First-principles data

compound; case; theory; remark; result
reaction Ru(C2H4)Cp(CO)2* → RuCp(CO)2* + C2H4* on Ru(10-11); -; harmonic transition-state theory on rev-vdW-DF2; "this method missed its lab check on barriers; a ligand is bound by another atom than usual; DFT didn't follow the whole path"; "log10 of the forward rate constant in s⁻¹ (200 °C) 7.5; log10 of the forward rate constant in s⁻¹ (300 °C) 8.4; log10 of the forward rate constant in s⁻¹ (400 °C) 9.0"
the reaction cyclo[C(C)CHCHCHCHCH]* → CHCHCHCHCHCC* on Mo(110); -; harmonic transition-state theory on RPBE//rev-vdW-DF2; -; "log10 of the forward rate constant in s⁻¹ (200 °C) 5.2; log10 of the forward rate constant in s⁻¹ (300 °C) 6.6; log10 of the forward rate constant in s⁻¹ (400 °C) 7.6; log10 of the backward rate constant in s⁻¹ (300 °C) 2.4"
RhCl(PF3)2* dissociation into RhCl(PF3)* and PF3* on Rh(111); -; harmonic transition-state theory on rev-vdW-DF2; "this method missed its lab check on barriers; it probably has a faster way to split"; "log10 of the forward rate constant in s⁻¹ (200 °C) 11.8; log10 of the forward rate constant in s⁻¹ (300 °C) 12.0; log10 of the forward rate constant in s⁻¹ (400 °C) 12.2; log10 of the backward rate constant in s⁻¹ (300 °C, per site at unit coverages) 8.3; log10 of the reaction probability per collision from the gas (300 °C) 0.0"
reaction H2* → 2 H* on Si-terminated tetragonal MoSi2(112) precovered with 12.1 Si per nm²; 1.24 nm² of surface per periodic cell; harmonic transition-state theory on rev-vdW-DF2; "this method missed its lab check on clean surfaces' barriers; the surface itself rearranges; the layer rearranges into a lower form than its reference"; "log10 of the forward rate constant in s⁻¹ (200 °C) 2.9; log10 of the forward rate constant in s⁻¹ (300 °C) 4.0; log10 of the forward rate constant in s⁻¹ (400 °C) 4.9; log10 of the backward rate constant in s⁻¹ (300 °C, per site at unit coverages) -2.0; log10 of the reaction probability per collision from the gas (300 °C) -7.4"